DFT results

Br2 adsorbed on bare Co(0001), coverage 1.19 per nm², reacted: split into 2 × Br (on Co), 1 Br-Br bond opened; RPBE; shortest bond length between an Br atom of the adsorbate and an Co atom of the surface: 2.51 Å
Al7 In1 N8 (space group Cm, #8), Oᵢ defect, atomically ordered alloy; DD-RSH-CAM (remark: a lower state may be missing; this method missed its lab check on levels); no-phonon line energy for electron trapping by the defect in charge state +1: 3.28 eV; relaxation energy for electron capture in charge state +1: 1.00 eV; mean energy of the phonons coupled to electron capture by a center of charge +1: 102 meV; classical ΔEb for nonradiative electron capture at charge +1: 1.29 eV; emission peak energy for radiative electron capture in charge state +1: 2.28 eV; emission bandwidth at 300 K for electron capture by a center of charge +1: 0.77 eV
rutile germanium(IV) oxide, V_{O} defect, minimum-energy configuration at every charge state; DD-r²SCAN (remark: not checked against measurements); relaxation volume of the defect with charge +2, electron chemical potential at the VBM: 3.0 Å^3; defect relaxation volume in charge state +2 at EF = E_CBM: 19.7 Å^3; dE_f/dε_∥ ((001) biaxial strain, tension positive, charge state +2, EF = E_VBM): -41 meV/%; strain sensitivity of the charged-state formation energy at the VBM, q = +2, uniaxial tensile stress along [100], signed per unit tensile strain: -11 meV/%
bare α-Al2O3(0001), band of the C-H stretch of CH3 bonded to Si (one mode per cell) at the reacting site after the step SiMe3(NMe2) → SiMe3* + NMe2*, 1.4 nm² cell; rev-vdW-DF2 (remark: the product may have lower forms); bond length averaged over the stretching bonds: 1.101 Å
single Pd adatom on free-standing pristine graphene; HSE06+rVV10 on r²SCAN+rVV10 geometries (remark: not checked against measurements); activation energy for penetration of the sheet from the site where it lands: 11.33 eV
the reaction SiH3F* → SiH2F* + H* on Si/Ti-terminated C54-TiSi2(131) (axes a < b < c); rev-vdW-DF2 (remark: this method missed its lab check); activation energy (Ea) relative to the adsorbed reactant state: 0.10 eV; transition-state energy referenced to the vapor-phase reactant: -1.20 eV
reaction AlCpI* → Al(Cp)* + I* on Al/Sc-terminated Al3Sc(111); rev-vdW-DF2 (remark: this method puts whole depositions too far uphill); reaction energy for separately adsorbed reactants and products: -0.16 eV
hydroxylated monoclinic HfO2(-111), with 2.3 terminal OH and 2.3 bridging OH per nm², surface Hf atom (bonded to 6 O, and to F of the adsorbate; 1.7 Å below the adsorbate-free surface's top heavy atom; Hf-O 1.96 to 2.56 Å, Hf-adsorbate F 2.33 Å) beside reacted NF3 (split into FN (on O) and 2 × F (on Hf)), coverage 0.76 per nm²; PBEsol ΔSCF on r²SCAN+rVV10 geometries (remark: its lab check passed, but had no case like this; other products may be lower; less sure for a transition metal in a compound); ΔEB(Hf 4f7/2) relative to the substrate line: 0.50 eV
initially bare bixbyite Y₂O₃(111) surface after replacement of 3.1 O/nm² with Cl (2 Cl per O replaced), removal of one surface atom as YCl3(g), A = 1.94 nm² per surface cell; HSE06//r²SCAN+rVV10 (remark: not checked against measurements; a rebuilt layer, which a real surface needn't reach; an upper bound); removal energy of the most easily removed site found, with surface species providing any ligands: 6.07 eV
oxidative addition IrCl(CO)₃(g) + NH₃(g) → IrH(NH₂)Cl(CO)₃(g); ωB97M-V//ωB97X-D3(BJ) (remark: this method missed its lab check on activation energies); enthalpic barrier at 298 K from infinitely separated reactants along the singlet reaction path: 166.3 kJ mol⁻¹
the (10-12)[1-210] symmetric tilt grain boundary in hcp Ti; r2SCAN (remark: not checked against measurements; r2SCAN puts another bulk phase lower); interfacial work of separation: 3.67 J/m^2
wurtzite AlN with Mg on 16.7% of the cation sites and Ti on 16.7% of the cation sites, (0001) film at +3% biaxial strain, one quasi-random Al32Mg8Ti8N48 cell; r²SCAN+rVV10 (remark: not checked against measurements); longitudinal bulk acoustic wave velocity along the c axis, open circuit: 8.49 km/s
ditantalum carbide (Ta₂C) (space group P-3m1, #164), silicon diffusion via vacancies, Ta-site substitutional–vacancy pair, vacancy also on the Ta site; r2SCAN (remark: this method missed its lab check); extrinsic diffusion activation energy (fixed vacancy concentration): 2.58 eV
amorphous InGaZnO4 of low density (5.53 g/cm³), In atom (bonded to 5 O at 2.08 to 2.17 Å), defect-free, quenched sample 1; r²SCAN with semicore states (remark: such values missed their lab check, which had only other elements; a learned potential made the glass); quadrupole coupling constant C_Q of ¹¹⁵In: -198 MHz
gas-phase dissociative ionization e⁻ + Mo(iPrCp)2H2 → Mo(iPrCp)H2⁺ (rearranged) + iPrCp + 2 e⁻; PBE0-D3(BJ)//ωB97X-D3(BJ) (remark: not checked against measurements); 0 K thermochemical threshold energy: 11.22 eV
gas-phase dissociative ionization e⁻ + ZrCpMe → ZrMe⁺ + Cp + 2 e⁻; B2GP-PLYP-D3(BJ)//ωB97X-D3(BJ) (remark: not checked against measurements); 0 K thermochemical threshold energy: 10.84 eV
SiCl₂I_ads → SiClI_ads + Cl_ads on silicon-terminated Mo₃Si(110); rev-vdW-DF2; Cl-Si bond length in the transition state (breaking bond): 3.16 Å; magnitude of the imaginary vibrational wavenumber at the saddle point, slab kept rigid: 83 1/cm; net QTAIM charge on the adsorbate in the transition state: -0.59 e; change in forward activation energy on including zero-point energy: -0.02 eV
Cl₂/Cl/Si₀.₅Ge₀.₅(100)-(2×1) with 1 ML Cl, i.e. one Cl per surface dimer atom, non-dissociative adsorption, θ = 0.82 nm⁻²; r²SCAN+rVV10 (remark: one random arrangement of the alloy; at best metastable, as a reacted form is lower in r2SCAN+rVV10); deformation energy of the surface: 0.00 eV; adsorbate strain energy (distortion/interaction analysis): 0.00 eV; adsorbate-surface interaction energy E_int at the adsorbed geometry: -0.21 eV; Ec^nl contribution to E_ads: -0.12 eV; change in vibrational zero-point energy (ZPE) due to adsorption: 0.01 eV; maximum adsorbate vibrational wavenumber (harmonic approximation): 526 1/cm
pseudomorphic Co on the bare Ti-face of TiN(111); r²SCAN+rVV10 (remark: this method missed its lab check on wetting; the slab's magnetism may be an artefact); first-layer binding energy per atom with respect to isolated gas-phase atoms (positive if bound): 4.74 eV
missing O atom with F added, near the boundary of amorphous HfO₂ on amorphous In₃GaZn₂O₈, 0.5 Å deep in a-In₃GaZn₂O₈, measured from interface 2; HISS (remark: one site in one model; shallow levels aren't counted); equilibrium charge state over the entire bandgap of amorphous In₃GaZn₂O₈: 1 e
CHCHO(ads) → C₂H₂(ads) + O(ads) on the Rh(111) surface; rev-vdW-DF2 (remark: this method missed its lab check); activation energy (Ea) relative to the adsorbed reactant state: 1.25 eV
(31-44)-twin boundary in WC-prototype MoP; r2SCAN (remark: not checked against measurements); interfacial work of separation: 2.64 J/m^2
one hafnium atom on an unsupported, defect-free monolayer of 1H-MoS₂, as adsorbed; r²SCAN+rVV10; QTAIM charge of Hf: 1.22 e; Hirshfeld moment on Hf: 1.80 μB; total magnetic moment: 4 μB; shortest Hf–S distance d_min: 2.41 Å; shortest Hf–Mo distance d_min: 3.18 Å
C2H4 adsorbed on bare Si(100), with buckled dimers (p(2×2)), coverage 0.85 per nm², intact; ωB97M-V//r²SCAN+rVV10 (remark: the same calculation in r2SCAN+rVV10 missed its lab check); E_ads (negative for stable adsorption): -2.39 eV